Simulation summary

Task: estimate the LAK result for the (101) face of tetragonal Be$_{2}$SrP$_{2}$ [I4/mmm] (10.5 Å film).
Answer: electron affinity 3.73 eV

Task: estimate the GGA-PBEsol result for the (001) face of monoclinic GaBiO$_{3}$ [P2$_{1}$/c] (15.1 Å film).
Answer: electron affinity 2.80 eV

Q: What does HSE give for the (110) face of tetragonal LiGaO$_{2}$ (lithium gallium oxide) [I-42d] (4.7 Å film)?
A: The electron affinity is 2.76 eV.

Q: What does r²SCAN give for the (001) face of monoclinic ordered Sn$_{0.5}$Ge$_{0.25}$Si$_{0.25}$ [P2$_{1}$/m] (20.9 Å film, hydrogen-capped)?
A: The electron affinity is 4.05 eV.

Task: estimate the HSE result for the Sb$_{Se}$ defect in a sheet of Mg$_{2}$SeI$_{2}$ (1 in 7).
Answer: electron affinity 4.83 eV

Q: What does HISS give for the (11-20) face of trigonal Cd$_{3}$MgSe$_{3}$Te [P3m1] (6.5 Å film)?
A: The electron affinity is 3.48 eV.

Q: What does HISS give for the (010) surface of In3Ga2P4Sb [Cm] (6.2 Å film)?
A: The electron affinity is 4.51 eV.

Task: estimate the MGGAC result for the (0001) face of trigonal Al$_{2}$YbGe$_{2}$ [P-3m1] (20.2 Å film) (remark: 4f levels left out).
Answer: electron affinity 4.38 eV

Q: What does GGA-PBEsol give for the (110) surface of Rb2PdF3Br [Amm2] (7.2 Å film) (remark: doubtful: the cells may differ in a second way, such as a distortion that only some of them made, so their differences needn't come from the stated change)?
A: The electron affinity is 3.26 eV.

Task: estimate the GGA-PBEsol result for the (010) face of laurionite-type HPbOI (8.3 Å film).
Answer: electron affinity 2.48 eV

Task: estimate the rev-vdW-DF2 result for an isolated sheet of monoclinic MgWO$_{4}$ (magnesium tungsten oxide) [C2/c] (2 layers).
Answer: electron affinity 4.74 eV

Task: estimate the GGA-PBEsol result for the (11-20) face of rhombohedral LuNaPo$_{2}$ [R-3m] (6.6 Å film).
Answer: electron affinity 3.60 eV

Task: estimate the MGGAC result for an isolated sheet of monoclinic Sn$_{2}$VS$_{5}$Se [Cm] (2 layers) (remark: doubtful).
Answer: electron affinity 6.59 eV

Task: estimate the vdW-DF-C09 result for an isolated sheet of MnMg$_{2}$I$_{6}$.
Answer: electron affinity 4.16 eV

Task: estimate the r2SCAN+SOC result for the (001) face of michenerite (BiPdTe) (6.6 Å film).
Answer: electron affinity 4.38 eV

Q: What does MVS give for the (010) surface of InAl2P2As [Cm] (6.0 Å film)?
A: The electron affinity is 4.81 eV.

Task: estimate the r²SCAN result for a sheet of CoTeBr [C2/m] (1 layer).
Answer: electron affinity 4.35 eV

Task: estimate the GGA-PBEsol result for the (11-20) face of trigonal ordered GaP$_{0.5}$Sb$_{0.5}$ [P3m1] (4.1 Å film).
Answer: electron affinity 3.84 eV

Task: estimate the HSE result for the (010) surface of In2PAs [Cm] (10.6 Å film).
Answer: electron affinity 3.91 eV

Task: estimate the GGA-PBEsol result for the (11-20) face of rhombohedral TbKS$_{2}$ [R-3m] (4.0 Å film).
Answer: electron affinity 3.68 eV

Task: estimate the GGA-PBEsol result for the (11-20) face of trigonal IrMgSrO$_{6}$ [P312] (10.4 Å film).
Answer: electron affinity 5.03 eV

Q: What does mBEEF give for an isolated sheet of trigonal PtLaI [P-3m1] (1 layer)?
A: The electron affinity is 4.20 eV.

Q: What does MVS give for the (10-10) face of trigonal Al$_{2}$Ga$_{3}$InN$_{6}$ [P31m] (4.8 Å film)?
A: The electron affinity is 3.83 eV.

Q: What does r²SCAN give for the (11-20) face of rhombohedral Pb$_{3}$Mg$_{2}$S$_{3}$Se$_{2}$ [R-3m] (6.0 Å film)?
A: The electron affinity is 4.22 eV.